We ran DFT-PBEsol on the (110) orthorhombic Ga<sub>3</sub>PAs<sub>2</sub> surface in #20 (film 5.3 angstroms in thickness) (remark: doubtful: the cells may differ in a second way, such as a distortion that only some of them made, so their differences needn't come from the stated change) and found that its electron affinity is 3.63 eV.